Calculated properties

We ran r2SCAN+rVV10 on Ge1 S2 Sn1 [Pmc2$_1$] and found that its stiffness coefficient c$_{44}$ is 25.9 GPa, its stiffness coefficient c$_{55}$ is 27.3 GPa and its stiffness coefficient c$_{66}$ is 39.5 GPa. We ran r2SCAN+rVV10 on In2 Sc3 Te6 [C2/m] and found that its stiffness coefficient c$_{44}$ is 24.7 GPa, its stiffness coefficient c$_{55}$ is 25.2 GPa, its stiffness coefficient c$_{66}$ is 25.7 GPa, its stiffness coefficient c$_{15}$ is -9.9 GPa, its stiffness coefficient c$_{25}$ is 8.8 GPa and its stiffness coefficient c$_{35}$ is -0.7 GPa. When ScCoIrSn [F-43m] is calculated with r²SCAN, the stiffness coefficient c$_{11}$ is 229 GPa, the stiffness coefficient c$_{12}$ is 128 GPa and the stiffness coefficient c$_{44}$ is 98.5 GPa. When Hf1 Mn8 Nb3 [Cm] is calculated with r²SCAN, the stiffness coefficient c$_{44}$ is 96.1 GPa, the stiffness coefficient c$_{55}$ is 93.2 GPa, the stiffness coefficient c$_{66}$ is 103 GPa, the stiffness coefficient c$_{15}$ is 0.7 GPa, the stiffness coefficient c$_{25}$ is 3.0 GPa and the stiffness coefficient c$_{35}$ is 3.2 GPa. When Ca1 O9 Ru2 Sr3 [P2$_1$/c] is calculated with r²SCAN, the stiffness coefficient c$_{11}$ is 210 GPa, the stiffness coefficient c$_{12}$ is 103 GPa, the stiffness coefficient c$_{13}$ is 98.4 GPa, the stiffness coefficient c$_{22}$ is 211 GPa, the stiffness coefficient c$_{23}$ is 92.4 GPa and the stiffness coefficient c$_{33}$ is 237 GPa. We ran r²SCAN on V3SnC [Cmcm] and found that its stiffness coefficient c$_{11}$ is 270 GPa, its stiffness coefficient c$_{12}$ is 73.2 GPa, its stiffness coefficient c$_{13}$ is 76.9 GPa, its stiffness coefficient c$_{22}$ is 181 GPa, its stiffness coefficient c$_{23}$ is 104 GPa and its stiffness coefficient c$_{33}$ is 307 GPa. When tetragonal germanium arsenide is calculated with r²SCAN, the stiffness coefficient c$_{11}$ is 193 GPa, the stiffness coefficient c$_{12}$ is 42.1 GPa, the stiffness coefficient c$_{13}$ is 17.5 GPa, the stiffness coefficient c$_{33}$ is 128 GPa, the stiffness coefficient c$_{44}$ is 20.3 GPa and the stiffness coefficient c$_{66}$ is 66.3 GPa. We ran r²SCAN on Ir1 K2 O6 Tl2 [C2/m] and found that its stiffness coefficient c$_{44}$ is 15.6 GPa, its stiffness coefficient c$_{55}$ is 22.0 GPa, its stiffness coefficient c$_{66}$ is 43.6 GPa, its stiffness coefficient c$_{15}$ is -4.6 GPa, its stiffness coefficient c$_{25}$ is 0.8 GPa and its stiffness coefficient c$_{35}$ is -7.0 GPa. When CoMn2V3(PO4)6 [P1] is calculated with r2SCAN+U, the stiffness coefficient c$_{45}$ is -6.6 GPa, the stiffness coefficient c$_{46}$ is 0.4 GPa and the stiffness coefficient c$_{56}$ is 4.5 GPa. We ran r²SCAN on In3 La2 Rh2 [C2/m] and found that its stiffness coefficient c$_{44}$ is 54.5 GPa, its stiffness coefficient c$_{55}$ is 40.5 GPa, its stiffness coefficient c$_{66}$ is 12.1 GPa, its stiffness coefficient c$_{15}$ is 2.3 GPa, its stiffness coefficient c$_{25}$ is 1.9 GPa and its stiffness coefficient c$_{35}$ is 16.2 GPa. We ran r²SCAN on B6 Ba7 O18 Sn1 [R$\bar{3}$] and found that its stiffness coefficient c$_{11}$ is 97.7 GPa, its stiffness coefficient c$_{12}$ is 36.6 GPa, its stiffness coefficient c$_{13}$ is 57.1 GPa, its stiffness coefficient c$_{33}$ is 141 GPa, its stiffness coefficient c$_{44}$ is 31.6 GPa and its stiffness coefficient c$_{14}$ is -2.7 GPa. When N1 Rh1 Ti3 [Cmcm] is calculated with r²SCAN, the stiffness coefficient c$_{44}$ is 82.9 GPa, the stiffness coefficient c$_{55}$ is 109 GPa and the stiffness coefficient c$_{66}$ is 78.9 GPa. We ran r²SCAN on Hf1 Ru5 V4 [P4/mmm] and found that its stiffness coefficient c$_{11}$ is 402 GPa, its stiffness coefficient c$_{12}$ is 148 GPa, its stiffness coefficient c$_{13}$ is 181 GPa, its stiffness coefficient c$_{33}$ is 322 GPa, its stiffness coefficient c$_{44}$ is 76.5 GPa and its stiffness coefficient c$_{66}$ is 82.9 GPa. We ran r²SCAN on Ag5 Ba2 Ga5 [Amm2] and found that its stiffness coefficient c$_{44}$ is 25.9 GPa, its stiffness coefficient c$_{55}$ is 34.2 GPa and its stiffness coefficient c$_{66}$ is 26.0 GPa. We ran r²SCAN on Ca2 Ni1 Sr1 [C2/m] and found that its stiffness coefficient c$_{46}$ is 2.4 GPa. When Ba1 Bi2 O6 Sr1 [P2$_1$] is calculated with r²SCAN, the stiffness coefficient c$_{46}$ is -3.7 GPa.